Calculated properties

Calculations on Co diffusion along the Σ7 (0001) twist grain boundary in hcp Ru with RPBE (remark: the same calculation in r2SCAN missed its lab check) yield an activation energy Q for diffusion parallel to [3-1-20], incl. any defect formation of 3.25 eV, an activation energy Q for diffusion parallel to [-15-40], incl. any defect formation of 3.25 eV, an activation energy in the easiest direction minus the bulk value of -1.33 eV and a segregation-corrected activation energy difference, Q_gb + E_seg − Q_bulk (easiest direction) of -1.53 eV. With HSE06, we obtain for the tetragonal (P42/nmc) phase of Hf0.75Zr0.25O2 doped with Sc on 12.5% of cation sites, with 3.12% of the O sites vacant for charge compensation (fully relaxed, single Hf21Zr7Sc4O62 SQS) (remark: not checked against measurements; the tetragonal cell is distorted, and is tetragonal only on average) a calculated electronic band gap (counting any defect levels) of 5.8 eV. With r2SCAN, we obtain for the 10 O atoms (those within 4 Å of the defect) at an O vacancy (charge +2; the missing O was bonded to 2 In and 1 Ga; nearest metals In at 1.7 Å, Ga at 2.1 Å, In at 2.5 Å, Ga at 2.8 Å and Zn at 3.0 Å) in amorphous In-Ga-Zn oxide (In:Ga:Zn = 2:3:1) (remark: not checked against measurements; a learned potential made the glass; includes a lasting rearrangement of the glass; without the cell's charged background, about 0.2 eV higher per unit of positive charge) an average initial-state O 1s core-level binding energy shift relative to the same atoms in the defect-free structure of 0.34 eV. Calculations on Sc-site Au (AuSc) in cubic scandia (Ia-3, #206) (Wyckoff position 24d, coordinated by 6 O at an average distance of 2.12 Å) with r2SCAN with HSE06 band edges (remark: such peaks were too low in GaN) yield a vertical emission energy for radiative hole capture by the -2 state of 1.79 eV. Calculations on an N atom (in CH3N; bonded to C, and to 3 Rh of the surface) of the adsorbed product of the step NMe2* → NMe* + CH3* (earlier: NMe2 is adsorbed alone) on adsorbate-free Rh (111) facet (θ = 1.01 nm⁻²) with r2SCAN on r2SCAN+rVV10 geometries (remark: the product may have lower forms) yield a Bader charge on N in the ground state of -0.90 e, a final-state Bader charge of N, including the core-hole charge of -1.01 e and a Bader electron gain ΔN of the adsorbate in response to core ionization (overestimates the transferred charge) of 1.00. Calculations on the gas-phase reaction Al(CH3CH(CH3)O)(CH3)2 + Si(OH)3(Si(OH)3) → Al(CH3CH(CH3)O)(Si(OH)3)(CH3) + Si(OH)3(CH3) (second reactant: a molecular model of an oxygen vacancy, which is an Si-Si bond; surface modeled: silica) with ωB97X-D3(BJ) yield a r(Al–C) of the reacting bond in the first reactant of 1.95 Å, a first-reactant Mayer bond order for the Al–C bond that undergoes reaction of 1.08, a Hirshfeld atomic charge on aluminum in reactant 1 of 0.61 e, a Si–Si distance of the second reactant's reacting bond of 2.32 Å, a Mayer bond order of the reacting Si–Si bond in the second reactant of 0.88 and a Hirshfeld atomic charge of Si at the reaction center in reactant 2 of 0.42 e. With r2SCAN+rVV10 on r2SCAN geometries, we obtain for an added Ge atom in a-Zr2Al2O7 (+2 charge state, Fermi level at the middle of the gap, averaged over supercells using the most stable site in each) (remark: not checked against measurements; a learned potential made the glass) a heat of solution relative to bulk Ge of 0.98 eV and a solution energy relative to a free Ge atom of -3.08 eV. With r2SCAN, we obtain for interstitial He in CoSi (P213) (another low site, He next to 1 Co and 3 Si, 1.51 Å from the nearest ideal Co site) a He Bader charge of -0.22 e and a QTAIM atomic basin volume of He of 3.4 Å3. With optB88-vdW//rev-vdW-DF2, we obtain for dissociation of adsorbed AlClF into AlCl* and F* on Al-terminated NiAl(100) (remark: the same calculation in rev-vdW-DF2 missed its lab check) an E_a from the adsorbed reactant of 0.35 eV. With r2SCAN on HSE06 geometries, we obtain for an Al–Al defect pair (AlZr–AlZr) in ordered Hf0.5Zr0.5O2 (Pc, #7) (polar orthorhombic phase, Hf and Zr in alternate (001) planes, charge -1, spin 1/2, about C1 symmetry, nucleus: Hf with 7 O at 2.03 to 2.32 Å, 2.21 Å from the atom with the most spin) (remark: this charge is never the stable one) an atomic spin population (Voronoi partitioning) of -0.007 electrons. With harmonic transition-state theory on optB88-vdW//rev-vdW-DF2, we obtain for the reaction Ir(hfac)* + O* → Ir(CF3C(O)CC(CF3)O)* + OH* on Ir(100) (hfac: hexafluoroacetylacetonate) (remark: the same calculation in rev-vdW-DF2 missed its lab check on barriers) a base-10 logarithm of the per-site forward rate constant in s⁻¹ at 200 °C and unit coverages of 3.3, a base-10 logarithm of the per-site forward rate constant in s⁻¹ at 300 °C and unit coverages of 5.1, a base-10 logarithm of the per-site forward rate constant in s⁻¹ at 400 °C and unit coverages of 6.3 and a log10(k_rev/s⁻¹) at 300 °C, per site at unit coverages of 1.4. With HSE06 on r2SCAN geometries, we obtain for a Ga atom (bonded to 4 O; 3.74 Å from the defect) at an O vacancy (charge 0; the missing O was bonded to 2 In and 2 Zn; nearest metals Zn at 1.4 Å, Zn at 1.5 Å, In at 2.4 Å, In at 2.6 Å and Zn at 3.6 Å) in amorphous oxide with a metal composition of In:Ga:Zn = 3:1:1 (remark: such values missed their lab check; a learned potential made the glass) a ⁷¹Ga quadrupole coupling constant (C_Q) of 11.3 MHz. With TASK, we obtain for O_i point defect near the interface of a-HfO2 on a-Al2O3 (0.9 Å into the amorphous HfO2 from interface 1, bonded to 1 Hf + 1 O at charge +2, bonded to 2 Al + 1 Hf at charge -2) (remark: one site in one model; the glass itself may hold the carrier; includes a wider rearrangement of the stack; not converged with the cell's size; the same calculation in HSE06 missed its lab check) a thermodynamic transition level ε(+2/+1) relative to the valence band maximum of amorphous HfO2 of 0.58 eV and a thermodynamic transition level ε(+1/0) relative to the valence band maximum of amorphous HfO2 of 0.79 eV. With optB86b-vdW, we obtain for a parallel bilayer of GaS in AbbA BccB stacking (at +4% biaxial strain, sites lettered from the bottom, anions in capitals) (remark: not checked against measurements) a spacing of the atomic planes bounding the van der Waals gap of 3.065 Å, a potential step (top vacuum minus bottom vacuum) of -0.3 mV, an interlayer C-mode frequency (rigid-layer approximation) of 17.6 cm⁻¹, a layer-breathing mode (LBM) frequency for rigid layers of 30.8 cm⁻¹ and a mean on-site electrostatic potential of the top layer with respect to that of the bottom layer of -1.0 mV. Calculations on the gas-phase ion-pair formation e⁻ + ZrF4(PH3) → ZrF3(PH3)⁺ + F⁻ + e⁻ with CCSD(T)//ωB97X-D3(BJ) (remark: not checked against measurements) yield an E_th (thermochemical, 0 K) of 9.62 eV. Calculations on the band of the Si-O stretch of O bonded to Hf and Si (mixed with the antisymmetric Hf-O stretch of O bonded to Hf and Si; Si-O stretch of OH bonded to Si; the lower in wavenumber of 2 such; one mode per cell) at the reacting site after the step O-H* + O-HfI3* → (O)2HfI2* + HI (earlier: HfI4 binds at O-H and loses I as HI) on a-SiO2 with 4.1 surface OH sites per nm² (computational cell 1.5 nm² in area) with PBEsol (remark: not checked against measurements; one small patch, and a learned potential made the glass; the product may have lower forms; rough, from few k-points) yield an in-plane IR intensity per cell (x + y) of 780 km/mol.